DFT (PBEsol) run on orthorhombic YNaSSe (space group Cmmm) finished: static k value = 27.6
MACE-MPA-0 (machine-learned potential) run on orthorhombic V₅Pb (space group Cmmm) finished: enthalpy of formation = 0.17 eV per atom
MACE-MPA-0 (machine-learned potential) run on Ba4N2HCl (space group R-3m) finished: polycrystalline shear modulus in the Voigt-Reuss-Hill approximation = 17.19 GPa, Hill-averaged Young's modulus = 44.72 GPa, elastic stiffness coefficient c11 = 63.81 GPa, elastic stiffness coefficient c12 = 29.20 GPa, elastic stiffness coefficient c13 = 22.93 GPa, elastic stiffness coefficient c33 = 59.50 GPa
DFT (r2SCAN) run on hexagonal Ru₅Al (space group P6̄2m) finished: density of states N(E) averaged over approximately EF ± 0.2 eV = 1.204 states/eV per atom, ħω_p (directional average) = 4.351 eV, Drude ħω_p (ab-plane component) = 4.368 eV, ħω_p,c = 4.318 eV, product of resistivity and electron mean free path, averaged over directions = 8.752 10⁻¹⁶ Ω m², ab-plane ρ × λ = 8.871 10⁻¹⁶ Ω m²
MS2 run on NbRh3Ga2 (space group P4/mmm) (remark: doubtful: it includes the strain energy of another functional's geometry) finished: enthalpy of formation = -0.71 eV per atom
DFT (PBEsol) run on ZrTiZn2Si4 (space group P4mm) finished: enthalpy of formation = -0.48 eV per atom
HSEsol run on tetragonal Zr₃RuZn₂ (space group P4/mmm) finished: density of states N(E) averaged over approximately EF ± 0.2 eV = 0.206 states/eV per atom
DFT (PBEsol) run on hexagonal TaSi (space group P6̄m2) finished: V/N = 15.6 Å^3/atom
r2SCAN+D4 run on Sr4ZnS5 (space group I4/mmm) finished: conduction-band effective mass = 0.38 m_0
vdW-DF3-opt2 run on rhombohedral Nb₃ReS₈ (space group R3m) finished: calculated Eg (direct) = 0.249 eV
DFT (PBEsol) run on orthorhombic CaAg₃Ga₂ (space group Cmmm), +2% isotropic strain within the (001) plane (remark: doubtful) finished: ΔE vs. the undeformed cell = 6.105 meV atom⁻¹
DFT (r2SCAN) run on cubic CaTiF₆ (space group Fm3̄m) finished: relative permittivity εr (electronic contribution, averaged over directions) = 2.050, static refractive index n(0) averaged over directions = 1.432, optical anisotropy Δn (ne − no) = 0.000